DFT results

## orthorhombic Mg₂Ag₅ intermetallic in Immm, orthorhombic
DFT-PBEsol results
D(E) averaged from about 0.4 eV below to about 0.4 eV above EF: 0.279 states/eV per atom

## orthorhombic NbScN₂Br₂ in Pmm2, orthorhombic
MACE-MPA-0+D3(BJ) (machine-learned potential) results
remark: without LO-TO splitting
highest Γ-point phonon frequency: 540 cm-1

## orthorhombic NiPtGeSi in Pmc2₁, orthorhombic
DFT-PBE results
bulk modulus B: 155 GPa

## defect chalcopyrite Ga₂CdSe₄ in I4̄, tetragonal, neutral V_Cd defect, 35-atom cell, from the pure elements
PBEsol+D3 results
remark: doubtful: it includes the strain energy of another functional's geometry
E_f: 3.17 eV